Simulation summary

H/Si(111), reaction GeCl4(g) + H* → GeCl3* + HCl(g) (exchange with a surface group; the two bonds swap partners) at a surface Si atom, cell cross-section 1.15 nm² parallel to the surface | r2SCAN+rVV10 | d(Ge-Si) of the new bond, product: 2.42 angstrom